Simulation summary

formula	space group	functional	G_Hill [GPa]	polycrystalline Young's modulus (Hill) [GPa]	elastic stiffness constant C11 [GPa]	elastic stiffness constant C12 [GPa]	elastic stiffness constant C13 [GPa]	elastic stiffness constant C33 [GPa]
hexagonal Ti4InSnC2	P-6m2	PET-OMAD-S (machine-learned potential)	87.51	214.6	257.0	77.42	68.76	234.5